crystal, system, theory, remark, result
amorphous In-Ga-Zn oxide (In:Ga:Zn = 2:3:1), "Ga atom (neighbours O at 1.80, 1.89 and 1.89 Å; nearest metal In at 2.85 Å; 2.37 Å from the defect) with the most spin in its sphere at an O vacancy holding one H (charge 0; as H on metal; the missing O was bonded to 2 In, 1 Ga and 1 Zn; nearest metals In at 2.0 Å, Zn at 2.2 Å, Ga at 2.4 Å, In at 2.9 Å and Ga at 3.5 Å)", HSE06 on r2SCAN geometries, a learned potential made the glass; it may ionize in a larger cell; this form is never the stable one in HSE06, Ns↑ − Ns↓ in the atom's PAW sphere 0.083 electrons; atomic p spin population (PAW sphere) 0.103 electrons; net spin of d character in the atom's projector augmented-wave sphere 0.017 electrons
amorphous In-Ga oxide (In:Ga = 1:1), "In atom (neighbours O at 2.06, 2.08, 2.15, 2.24, 2.40 and 2.56 Å; nearest metal Ga at 3.06 Å; 5.25 Å from the defect) at an O vacancy holding one H (charge 0; as H on metal; the missing O was bonded to 3 In and 1 Ga; nearest metals Ga at 2.1 Å, In at 2.5 Å, In at 2.7 Å, In at 3.2 Å and In at 3.2 Å)", r2SCAN, a learned potential made the glass; this form is never the stable one in HSE06, Ns↑ − Ns↓ in the atom's PAW sphere 0.001 electrons; atomic p spin population (PAW sphere) 0.002 electrons; net spin of d character in the atom's projector augmented-wave sphere 0.001 electrons
amorphous Ga-Zn oxide (Ga:Zn = 5:1), "Ga atom (neighbours O at 1.89, 1.91 and 1.91 Å; nearest metal Zn at 2.97 Å; 2.06 Å from the defect) with the most spin in its sphere at an O vacancy holding one H (charge 0; as H on metal; the missing O was bonded to 3 Ga; nearest metals Ga at 2.0 Å, Ga at 2.0 Å, Ga at 2.1 Å, Ga at 3.2 Å and Ga at 3.4 Å)", r2SCAN, a learned potential made the glass; it may ionize in a larger cell; this form is never the stable one in HSE06, Ns↑ − Ns↓ in the atom's PAW sphere 0.206 electrons; atomic p spin population (PAW sphere) 0.100 electrons; net spin of d character in the atom's projector augmented-wave sphere 0.001 electrons
"In-Ga-Zn oxide (amorphous, 4:2:3 metal atomic ratio)", "Zn atom (neighbours O at 1.88, 1.93 and 2.01 Å; nearest metal In at 2.66 Å; 1.86 Å from the defect) at an O vacancy holding one H (charge 0; as H on metal; the missing O was bonded to 2 In and 1 Zn; nearest metals Zn at 1.9 Å, In at 1.9 Å, In at 2.9 Å, In at 2.9 Å and Ga at 3.2 Å)", r2SCAN, a learned potential made the glass; this form is never the stable one in HSE06, Ns↑ − Ns↓ in the atom's PAW sphere 0.040 electrons; atomic p spin population (PAW sphere) 0.060 electrons; net spin of d character in the atom's projector augmented-wave sphere 0.017 electrons
amorphous Ga2O3, "Ga atom (neighbours O at 1.86, 1.87, 1.88 and 1.98 Å; H at 1.97 Å; nearest metal Ga at 2.91 Å; 1.97 Å from the defect) at an O vacancy holding one H (charge 0; as H on metal; the missing O was bonded to 3 Ga; nearest metals Ga at 1.5 Å, Ga at 1.7 Å, Ga at 2.7 Å, Ga at 2.8 Å and Ga at 3.4 Å)", r2SCAN, a learned potential made the glass; this form is never the stable one in HSE06, Ns↑ − Ns↓ in the atom's PAW sphere 0.011 electrons; atomic p spin population (PAW sphere) 0.012 electrons; net spin of d character in the atom's projector augmented-wave sphere 0.007 electrons
"In-Ga-Zn oxide (amorphous, 1:3:6 metal atomic ratio)", "O atom (neighbours Ga at 1.86 Å (which has 4 O), Ga at 1.87 Å (3 O), Zn at 1.96 Å (5 O); 3.31 Å from the defect) at an O vacancy holding one H (charge 0; as H on metal; the missing O was bonded to 1 In, 1 Ga and 1 Zn; nearest metals Ga at 2.1 Å, Zn at 2.2 Å, In at 2.2 Å, Zn at 3.3 Å and Zn at 3.5 Å)", LAK on r2SCAN geometries, a learned potential made the glass; it may ionize in a larger cell; this form is never the stable one in HSE06, Ns↑ − Ns↓ in the atom's PAW sphere 0.009 electrons; atomic p spin population (PAW sphere) 0.045 electrons
a-Ga-Zn-O (cation ratio Ga:Zn = 2:1), "Ga atom (neighbours O at 1.82, 1.87, 1.88 and 1.88 Å; nearest metal Ga at 2.87 Å; 2.18 Å from the defect) at an O vacancy holding two H (charge +1; as H2; the missing O was bonded to 2 Ga and 2 Zn; nearest metals Ga at 2.2 Å, Ga at 2.3 Å, Zn at 2.3 Å, Zn at 2.4 Å and Zn at 3.4 Å)", r2SCAN, a learned potential made the glass; this form is never the stable one in HSE06, Ns↑ − Ns↓ in the atom's PAW sphere 0.002 electrons; atomic p spin population (PAW sphere) 0.002 electrons; net spin of d character in the atom's projector augmented-wave sphere 0.002 electrons
amorphous InGaZnO4, "Zn atom (neighbours O at 1.94, 1.98, 2.14 and 2.19 Å; nearest metal Ga at 2.70 Å; 6.2 Å from the defect) at an O vacancy holding one H (charge 0; as H on metal; the missing O was bonded to 1 In, 2 Ga and 1 Zn; nearest metals Ga at 1.8 Å, Zn at 2.1 Å, In at 2.3 Å, Ga at 2.4 Å and In at 3.3 Å)", LAK on r2SCAN geometries, a learned potential made the glass; it may ionize in a larger cell; this form is never the stable one in HSE06, Ns↑ − Ns↓ in the atom's PAW sphere 0.032 electrons; atomic p spin population (PAW sphere) 0.031 electrons; net spin of d character in the atom's projector augmented-wave sphere 0.011 electrons
"In-Ga-Zn oxide (amorphous, 3:1:1 metal atomic ratio)", "In atom (neighbours O at 2.10, 2.15, 2.16, 2.20, 2.25 and 2.32 Å; nearest metal In at 3.14 Å; 4.61 Å from the defect) at an O vacancy holding one H (charge 0; as H on metal; the missing O was bonded to 1 In and 3 Zn; nearest metals Zn at 2.0 Å, Zn at 2.0 Å, In at 2.2 Å, Zn at 2.8 Å and In at 3.0 Å)", r2SCAN, a learned potential made the glass; it may ionize in a larger cell; this form is never the stable one in HSE06, Ns↑ − Ns↓ in the atom's PAW sphere 0.003 electrons; atomic p spin population (PAW sphere) 0.002 electrons; net spin of d character in the atom's projector augmented-wave sphere 0.002 electrons
amorphous In-Ga-Zn oxide (In:Ga:Zn = 1:3:2), "O atom (neighbours Ga at 1.85 Å (which has 4 O), Ga at 1.90 Å (3 O), In at 2.16 Å (5 O), Zn at 2.40 Å (5 O); 3.81 Å from the defect) at an O vacancy holding one H (charge 0; as H on metal; the missing O was bonded to 2 Ga and 1 Zn; nearest metals Ga at 2.0 Å, Zn at 2.0 Å, Ga at 2.1 Å, Ga at 3.4 Å and Zn at 3.9 Å)", LAK on r2SCAN geometries, a learned potential made the glass; this form is never the stable one in HSE06, Ns↑ − Ns↓ in the atom's PAW sphere 0.007 electrons; atomic p spin population (PAW sphere) 0.052 electrons
"In-Ga-Zn oxide (amorphous, 5:1:6 metal atomic ratio)", "Ga atom (neighbours O at 1.81, 1.89 and 1.89 Å; H at 1.62 Å; nearest metal In at 3.04 Å; 1.62 Å from the defect) at an O vacancy holding one H (charge 0; as H on metal; the missing O was bonded to 1 In, 1 Ga and 1 Zn; nearest metals Ga at 2.0 Å, In at 2.1 Å, Zn at 2.5 Å, Zn at 3.3 Å and Zn at 3.7 Å)", LAK on r2SCAN geometries, a learned potential made the glass; it may ionize in a larger cell; this form is never the stable one in HSE06, Ns↑ − Ns↓ in the atom's PAW sphere 0.009 electrons; atomic p spin population (PAW sphere) 0.016 electrons; net spin of d character in the atom's projector augmented-wave sphere 0.003 electrons
"In-Ga-Zn oxide (amorphous, 2:1:2 metal atomic ratio)", "In atom (neighbours O at 2.02, 2.08, 2.08 and 2.09 Å; nearest metal Ga at 3.17 Å; 6.15 Å from the defect) at an O vacancy holding one H (charge 0; as H on metal; the missing O was bonded to 2 In and 1 Ga; nearest metals Ga at 1.6 Å, In at 1.7 Å, Ga at 3.3 Å, In at 3.4 Å and Zn at 3.5 Å)", HSE06 on r2SCAN geometries, a learned potential made the glass; it may ionize in a larger cell; this form is never the stable one in HSE06, Ns↑ − Ns↓ in the atom's PAW sphere 0.001 electrons; atomic p spin population (PAW sphere) 0.000 electrons; net spin of d character in the atom's projector augmented-wave sphere 0.000 electrons